First-principles data

Within TASK, C interstitial near SiO2 on polar-face 4H-SiC (0.7 Å into the 4H-SiC from interface 2, the C face, (000-1), of 4H-SiC against SiO2, bonded to 1 C + 3 Si at charge +2, bonded to 1 C + 1 H + 2 Si at charge -2) (remark: one site in one model; the same calculation in HSE06 missed its lab check) is found to have a thermodynamic transition level ε(+2/+1) relative to the 4H-SiC valence band maximum of 0.23 eV and a thermodynamic transition level ε(+1/0) relative to the 4H-SiC valence band maximum of 0.82 eV.
Within PBEsol on r²SCAN geometries, Zr on Ga's site at the intrinsic stacking fault on (111) in GaN (space group F-43m) (charge +1) (remark: not checked against measurements) is found to have a dopant segregation energy at the site closest to the fault plane, taken from the side of the polar fault with the lower dopant energy, negative values meaning segregation is favored of -0.036 eV and a dopant segregation energy at the most favorable site near the fault, taken from the side of the polar fault with the lower dopant energy, negative values meaning segregation is favored of -0.089 eV.
Within r2SCAN, a Ga atom (with a share of the trapped electrons; neighbours O at 1.91, 2.02 and 2.04 Å; nearest metal Zn at 2.63 Å; 1.41 Å from the defect) at an O vacancy holding one H (charge -1; as H on metal; the missing O was bonded to 2 Ga and 1 Zn; nearest metals Ga at 1.4 Å, Zn at 1.5 Å, Ga at 2.1 Å, Zn at 3.1 Å and Ga at 3.3 Å) in amorphous gallium zinc oxide with an atomic Ga:Zn ratio of 2:1 (remark: such values missed their lab check; a learned potential made the glass; metals trap two of the electrons, and in HSE06 such forms are almost never as stable as charge +1) is found to have a NQCC C_Q for Ga-71 of -32.2 MHz and a η (EFG) of 0.46.
wurtzite AlN with Mg on 16.7% of the cation sites and Ti on 16.7% of the cation sites ((0001) film at -3% biaxial strain, one quasi-random Al32Mg8Ti8N48 cell) was studied in r2SCAN (remark: not checked against measurements), where its ε11^S (static, ⊥ c) equals 9.01 and its κ33 (static, fixed strain) equals 10.62.
the 180-degree domain wall lying in the (100) plane of tetragonal BaTiO3 (εxx = εyy = -2.5%, polar axis along z) was studied in r2SCAN (remark: not checked against measurements), where its domain wall energy density equals 34.6 mJ/m², its DW migration barrier (whole wall, one step) equals 203.8 mJ/m² and its domain-to-domain polarization change, ΔP equals 111.7 μC/cm².
Within r2SCAN, an O atom (bonded to 2 In and 1 Ga; 3.85 Å from the defect) at an O vacancy (charge 0; the missing O was bonded to 1 Ga and 2 Zn; nearest metals Ga at 1.6 Å, Zn at 1.6 Å, Zn at 2.8 Å, Zn at 3.0 Å and Zn at 3.3 Å) in amorphous 2:1:1 indium-gallium-zinc oxide (remark: not checked against measurements; a learned potential made the glass; with the core hole its sign may differ) is found to have an initial-state O 1s core-level shift (CLS) from the mean O binding energy in the defect-free film of -0.06 eV and an initial-state O 1s core-level binding energy shift relative to the same atom in the defect-free structure of -0.03 eV.
Within PBE0-D3(BJ)/SMD//B3LYP-D4, Si-O bond breaking by HF2⁻(aq) in SiO2 modeled as a Si(OH)F2-OSiH3 cluster (3 additional explicit water molecules, 1 M etchant, associative mechanism) (remark: this method missed its lab check) is found to have a reactant-complex free energy at 25 °C, referenced to the free reactants of 10.9 kJ mol⁻¹, a ΔG‡(TS1) vs. separated reactants (Si–F formation, 25 °C) of 30.2 kJ mol⁻¹, a G(first intermediate, adduct) − G(separated reactants) at 25 °C of -1.3 kJ mol⁻¹, a Gibbs free energy ΔG at 25 °C of the second transition state, in which the Si–F bond forms and hydrogen is transferred, referenced to infinitely separated reactants of 36.2 kJ mol⁻¹, a free energy of intermediate 2 (an adduct) with respect to the isolated reactants at 25 °C of 19.4 kJ mol⁻¹ and a Gibbs free energy change for forming the third intermediate (adduct) from the isolated reactants at 25 °C of 9.8 kJ mol⁻¹.
an Ca atom inserted into amorphous SiBCN containing 8% H (ensemble mean over amorphous models, lowest-energy site in each) was studied in r2SCAN (remark: not checked against measurements; the glass is a bond-switching model; the guest binds to a flaw of the glass in some cells; a charge between them is left out, as it didn't stay on the guest), where its E(0/2+) - E_VBM equals 0.35 eV.
NO adsorbed on the Ru(0001) surface was studied in optB88-vdW//rev-vdW-DF2 (remark: the same calculation in rev-vdW-DF2 missed its lab check on binding energies), where its adsorption free energy in the harmonic approximation at 200 °C and 10 Pa equals -1.57 eV, its adsorption free energy in the harmonic approximation at 300 °C and 10 Pa equals -1.32 eV and its adsorption free energy in the harmonic approximation at 400 °C and 10 Pa equals -1.07 eV.
Within harmonic transition-state theory on RPBE//rev-vdW-DF2, the reaction Si(CH3)2(N(C(CH3)(NCH(CH3)2))(CH(CH3)2))* → iPr-amd* + Si(CH3)2* on Cu(111) (iPr-amd: N,N'-diisopropylacetamidinate) is found to have a lg(k_fwd/s⁻¹) at 200 °C of 3.5, a lg(k_fwd/s⁻¹) at 300 °C of 5.2, a lg(k_fwd/s⁻¹) at 400 °C of 6.3 and a common logarithm of the rate constant of the back reaction in s⁻¹ per site, at 300 °C and unit coverages of 3.6.
Within CCSD(T)//PBE0-D3(BJ), the gas-phase reaction TiCp2(OH)2 → TiCp2(OH) + OH (remark: not checked against measurements) is found to have a bond dissociation enthalpy (BDE) at 298 K of 338.9 kJ mol⁻¹.
Magnéli phase Ti5O9 was studied in RPBE//rev-vdW-DF2 (remark: open d shells are described poorly without a U; only collinear orders in a small cell were searched), where its M_tot per f.u. equals 1.01 Bohr magnetons and its largest local moment equals 0.32 Bohr magnetons.
Within r²SCAN+rVV10, polar o-ZrO2 with 3.12% of the cations replaced by Ba and 1.56% of the O sites left vacant as compensation ((111) layer under equibiaxial strain of +3%, one Zr31BaO63 special quasi-random cell, domain-wall-free switching with interchange of spacer and polar sublayers) (remark: not checked against measurements; the band's highest image may be no saddle) is found to have a ferroelectric switching energy barrier of 24.4 meV per formula unit.
Within rev-vdW-DF2//r²SCAN+rVV10, the reaction O-HfCl3* + H → O-HfCl2* + HCl (ligand's removal by a hydrogen atom; following O-H* + HfCl4 → O-HfCl3* + HCl; the grafted Hf is bonded to one O and one OH of the surface) on α-cristobalite SiO2(101) with 4.9 Q3 silanols (single Si-OH) per nm² (periodic surface cell, 1.63 nm²) (remark: not checked against measurements; a lower path may exist; no saddle was found) is found to have an energy barrier measured from the adsorbed state of 0.73 eV and an overall barrier height, largest energy difference between any state and a later, higher one, counting desorption of 0.73 eV.
Within a collision-limit estimate on CCSD(T)//PBE0-D3(BJ), the gas-phase reaction ReCl(CO)5 → Re(CO)5 + Cl (remark: not checked against measurements) is found to have a log10 of an upper bound on the high-pressure rate constant in s⁻¹ at 200 °C of -22.8, a log10 of an upper bound on the high-pressure rate constant in s⁻¹ at 300 °C of -15.8 and a log10 of an upper bound on the high-pressure rate constant in s⁻¹ at 400 °C of -10.9.
Within r²SCAN-D4//PBE0-D3(BJ), the gas-phase reaction SiH3(NiPr2) + HF → SiH3F + HNiPr2 (remark: not checked against measurements; the barrier from the reactants' complex may be much higher) is found to have a ΔH‡ (298 K), one step, relative to separated reactants of -4.1 kJ mol⁻¹.
gaseous TiF2(NMe2)⁺ (singlet, cation of: (dimethylamido)difluorotitanium) was studied in ωB97X-D3(BJ), where its ZPVE equals 2.381 eV.
Within r2SCAN, an In atom (bonded to 5 O; 3.98 Å from the defect) at an O vacancy (charge +2; the missing O was bonded to 2 In and 1 Zn; nearest metals Zn at 2.0 Å, In at 2.3 Å, In at 2.6 Å, Ga at 3.2 Å and Zn at 3.3 Å) in amorphous 3:1:2 indium-gallium-zinc oxide (remark: such values missed their lab check, which had only other elements; a learned potential made the glass) is found to have a ¹¹⁵In quadrupolar coupling constant C_Q of 176 MHz and a η (EFG) of 0.12.
A free-standing 0.85 nm diameter [111] nanowire of NiAl (space group Pm-3m) (24 atoms per repeat, as Al12Ni12) was studied in PBEsol on rescaled r²SCAN geometries (remark: this method missed its lab check on elements' work functions), where its electron work function equals 4.63 eV.
Within ωB97M-V//ωB97X-D3(BJ), anion dissociation (SiHBr3⁻ → SiHBr2⁻ + Br, gas phase) (remark: not checked against measurements) is found to have an energy of dissociation at 0 K of 2.13 eV.
Within transition-state theory on HSE06-D3(BJ)//r²SCAN+rVV10, the reaction O-[C3H9Si]* + Ru(EtCp)2 → O-Ru(EtCp)* + [C3H9Si]EtCp (Ru(EtCp)2 = bis(ethylcyclopentadienyl)ruthenium) at a full inhibitor layer of (dimethylamino)trimethylsilane (bound by SiMe3(NMe2) + H* → SiC3H9* + C2H7N; 3.4 per nm²), less one molecule per cell, on OH-terminated amorphous InGaZnO4 (6.9 OH nm⁻²) (1.16 nm² slab cell, gas phase at 10 Pa) (remark: not checked against measurements; from a constrained structure, not a true saddle; one patch of a glass that a learned potential made; the slab has a lower form; with estimated vibrations) is found to have a common logarithm of the forward reaction rate coefficient (per second, from the adsorbed state) at 250 °C of -47.8.
an interlayer of chlorine (8.2 atoms/nm²) sandwiched between the Al-terminated and Al2-terminated (110) surfaces of θ-phase CuAl2 (lower layer first, close-packed rows parallel) was studied in LAK + Landauer transport (remark: the same calculation in r2SCAN missed its lab check on sharp joins of pure metals; an idealized interface; tunneling, so only an order of magnitude), where its RA product equals 275 fΩ m², its average electron reflection coefficient equals 99.6 % and its Landauer conductance per unit area equals 0.003622 ×10¹⁵ S/m².
Within PBEsol ΔSCF on r²SCAN+rVV10 geometries, a surface Rh atom (bonded to 9 Rh, and to N and Si of the adsorbate; 0.1 Å above the adsorbate-free surface's top heavy atom) beside reacted SiH(NMe2)3 (split into C6H18N3Si (on Rh) and H (on Rh)) on bare Rh(111) surface (coverage 1.01 × 10¹⁴ cm⁻²) (remark: its lab check passed, but had no case like this; other products may be lower) is found to have a Rh 3d5/2 core-level binding energy (CLBE, Fermi-level reference, aligned to one measured peak) of 307.18 eV and a rhodium 3d5/2 core-electron binding energy shift (ΔCEBE) from the same level in the substrate of -0.04 eV.
A Ti–B defect pair (Ti_{Mg}–B_{Mg}) in MgO (charge +2, C1 but nearly Cs symmetry, local vibrational mode: the 3rd highest of 4, mostly of atoms other than the defect's B) was studied in r2SCAN (remark: its lab check passed, but had no case like this), where its harmonic vibrational frequency equals 862 cm^-1 and its harmonic vibrational frequency with the defect's ¹¹B replaced by ¹⁰B equals 864 cm^-1.